formula	symmetry	system	theory	remark	result
reaction Cu(cyclo[CCH2CH2CHCHCH2CH2CH])(hfac)* → Cu(hfac)* + cyclo[CCH2CH2CHCHCH2CH2CH]* on Al-terminated θ-CuAl2(001)	-	hfac: hexafluoroacetylacetonate	harmonic transition-state theory on r²SCAN+rVV10//rev-vdW-DF2	the same calculation in rev-vdW-DF2 missed its lab check on barriers; the saddle has no imaginary mode on a rigid slab	log10 of the backward rate constant in s⁻¹ (300 °C, per site at unit coverages) -2.3
gaseous Mo(OSi(CH3)(OSiH3)2)(OH)Cl4	-	-	ωB97X-D3(BJ)	-	dipole moment 3.84 D
c-silicon	-	defect pair of boron at a substitutional site and iron at an interstitial site, charge 0, spin 3/2, about C3v symmetry, nucleus: Si with 1 B at 2.07 Å and 3 Si at 2.39 Å, 4.33 Å from the atom with the most spin	r²SCAN on HSE06 geometries	-	net spin on the atom (in its Voronoi cell) 0.021 electrons
AlN(10-10), with one NH2 on each top Al and one H on each top N	-	Al atom (in C3H9AlNO; bonded to O and N, and to 2 N of the surface) of the adsorbed product of the step N-AlMe(OiPr)* + NH3 → N-Al(NH2)(OiPr)* + CH4 (earlier: AlMe2(OiPr) monomer binds at N-H and loses Me as CH4), coverage 1.08 per nm²	PBEsol ΔSCF on r²SCAN+rVV10 geometries	its lab check passed, but had no case like this; the product may have lower forms	core-level Al 2p3/2 binding-energy shift (relative to the substrate's own line) 0.29 eV
hydroxylated m-ZrO2(-111) slab carrying 4.5 bridging OH per nm²	-	reaction O-[C3H9Si]* + MoO2Cl2 → O-MoO2Cl* + [C3H9Si]Cl at a full inhibitor layer of (dimethylamino)trimethylsilane (bound by SiMe3(NMe2) + H* → SiC3H9* + C2H7N; 3.0 per nm²), 1.33 nm² cell	r²SCAN+rVV10	not checked against measurements; the top may be a constrained point on the way into the layer	transition-state energy (relative to the separated reactants) 0.61 eV
hydroxylated wz-ZnO(0001) with 5.6 OH per nm² in bridging positions	-	band of the O-H stretch of OH bonded to three Zn (3 modes per cell) at the reacting site before the step O-H* + MoO2Cl2 → O-MoO2Cl* + HCl, 1.1 nm² cell	rev-vdW-DF2	such values missed their lab check in r2SCAN+rVV10; the slab has an unscreened polarization field	harmonic wavenumber (intensity-weighted mean) 3668 cm-1
initially bare Mo(110), after adsorbing 4.8 H per nm²	-	0.84 nm² cell	r²SCAN+rVV10	from a provisional projection	mean ICOHP of the intact back bonds to Mo before the modification (surface Mo bonded to 1 H of the added atoms) -2.27 eV; mean ICOHP of the intact back bonds to Mo after the modification (surface Mo bonded to 1 H of the added atoms) -2.18 eV
iPrOH adsorbed on β-Si3N4(0001) with 6.0 OH and 6.0 NH per nm²	-	coverage 0.67 per nm², intact	HSE06-D3//r²SCAN+rVV10	not checked against measurements; the surface is metastable, as it has a lower form	adsorption energy (negative if bound) -0.82 eV
gaseous bis(ethylcyclopentadienyl)magnesium (Mg(EtCp)2)	-	C atom (bonded to 3 C and Mg; one of 2 alike), isolated molecule	r²SCAN on r²SCAN+rVV10 geometries	-	Bader charge of C (ground state) -0.20 e; Bader charge of C (with the core hole, counting its charge) -1.27 e
a shorted capacitor of polar (Pca21) Hf0.5Zr0.5O2 (001) between Mo(110) electrodes	-	8 cation planes thick, ordered alloy, bcc Mo strained to fit the film, single domain, polarization counted from cubic fluorite, with Si in place of all the outermost cations at its top interface	TASK on r²SCAN+rVV10 geometries	not checked against measurements; an interface reacted	difference between the polarities in the two interfaces' mean electron barrier (polarized up minus down) -0.32 eV
clean monoclinic HfO2(-111)	-	ordered monolayer of the carboxylic acid C5H10O2 (R-COOH → RCOO* + H*, R = butyl, H* on a surface anion), 4.58 molecules per nm², 2 per cell	rev-vdW-DF2	-	number of gauche bonds in the tails 0 per cell; mean number of bonds to the surface 1.5 per molecule; mean bond length from the molecule's O to the surface's Hf 2.18 Å
decomposition of surface-bound CHNH to surface-bound CH and NH on silicon-terminated NbSi2(10-12)	-	-	rev-vdW-DF2	this method missed its lab check	activation barrier from the adsorbed reactant 0.64 eV
the transition state of the gas-phase ligand exchange Ru(Me-amd)2(CO)2 + Al(CH3)3 → Ru(Me-amd)(CH3)(CO)2 + Al(Me-amd)(CH3)2	-	singlet path, step 1 of 2; Me-amd: N,N'-dimethylacetamidinate	ωB97X-D3(BJ)	-	Al-N distance (bond that the reaction forms) 1.98 Å; Al-N Mayer bond order (bond that the reaction forms) 0.51
hexagonal cobalt (Co)	P63/mmc, #194	(0001) cleavage through a layer of substitutional Ag on Co sites, 4.78 Ag per nm² or 1 per 4 primitive cells of the plane, neutral cell, cut between atomic planes 1.98 Å apart	RPBE on rescaled PBEsol geometries	not checked against measurements	relaxed work of separation (both faces together) 2.82 J/m²
tetragonal CdRh2La2	P4/mbm, #127	r2SCAN structure	LAK + Boltzmann transport with a constant mean free path	the same calculation in r2SCAN missed its lab check	ordinary weak-field Hall coefficient at 295 K (negative if electron-like) (field along a) -3.31 ×10⁻¹⁰ m³/C; ordinary weak-field Hall coefficient at 295 K (negative if electron-like) (field along c) -5.56 ×10⁻¹⁰ m³/C; ordinary weak-field Hall coefficient at 295 K (negative if electron-like) (averaged over directions) -4.06 ×10⁻¹⁰ m³/C
Er substituting for Li at a (11-20)-oriented 180° domain wall in R3c LiNbO3	-	the Y wall, charge +2, defect at (0.25, 0.25, 0.25) of the non-polar parent's rhombohedral cell, one defect per 82 Å² of wall	r²SCAN+rVV10	-	shortest bond of Er (at its best place at the wall) 2.13 Å; Bader charge of Er (at its best place at the wall) 2.18 e; shortest bond of Er (in its preferred domain) 2.14 Å; Bader charge of Er (in its preferred domain) 2.18 e